Hf in hcp Ru at the symmetric tilt grain boundary with boundary plane (10-12) and rotation axis [1-210], one impurity atom per 0.69 nm² by RPBE (remark: the same calculation in r2SCAN missed its lab check) => solute segregation energy to the lowest-energy site from a substitutional site in bulk Ru (negative if bound) -0.84 eV